First-principles data

1. Y6PSe3S2 (010) (#12), thickness t = 11.8 Å: r²SCAN mean distance to the nearest neighbour 2.743 Å, distance between the film's outermost nuclei 10.27 Å, shortest distance between two atoms 2.637 Å
2. Nb4CoPtAl6 intermetallic (#164): GGA-PBEsol volume 15 Å³/atom
3. Ti4InSbN2 (#187), neutral native nitrogen interstitial, supercell size: 32 atoms: r²SCAN density of states within about 0.4 eV of the Fermi level 0.525 states/eV per atom
4. triclinic cupric tungstate (#2), substitutional bismuth on the copper site, 1-in-4 replacement: r²SCAN+rVV10 (remark: not the ground state) net spin moment of the cell 2 μB, largest spin moment on one atom 0.532 μB
5. LiAs (P21/c), neutral H interstitial, 32-atom cell, Li-rich: optB86b-vdW (remark: doubtful: it includes the strain energy of another functional's geometry) formation energy 1.1 eV
6. Sn3Si5 (Pmm2), neutral F interstitial, 32-atom cell, Si-rich: SevenNet-0 (machine-learned potential) formation energy -2.0 eV
7. iron cobalt germanide (Fe6CoGe) (#166), substitutional chromium on the iron site (next to 3 Co, 10 Fe and 1 Ge), 1-in-24 replacement: r²SCAN-L density of states within about 0.4 eV of the Fermi level 0.690 states/eV per atom, spin polarisation near the Fermi level -22.37 %, net spin moment of the cell 64.61 μB, largest spin moment on one atom 2.675 μB
8. ScAuGa intermetallic (#194), neutral antisite gold on the gallium sublattice, 36-atom supercell, referenced to the pure elements: PET-OMat-S (machine-learned potential) formation energy 0.1 eV
9. La4SbAs2Te (#10), neutral lanthanum monovacancy (next to 3 As, 1 Sb and 2 Te), 32-atom supercell, referenced to the pure elements: r²SCAN+D3(BJ) formation energy 4.2 eV
10. HfAs (R3m), neutral C interstitial, 28-atom cell: GGA-PBEsol density of states within about 0.4 eV of the Fermi level 0.304 states/eV per atom
11. Ba2SrAl2SnO9 (#164): MS-B86bl density of states within about 0.4 eV of the Fermi level 0.713 states/eV per atom, energy of mixing from Sr3Al2SnO9 and Ba3Al2SnO9 in the P-3m1 structure 1.001 meV/atom
12. hafnium ruthenium silicide (Hf2RuSi2) (#127), (100) surface, thickness t = 12.5 Å: r²SCAN mean distance to the nearest neighbour 2.545 Å, distance between the film's outermost nuclei 11.49 Å, shortest distance between two atoms 2.421 Å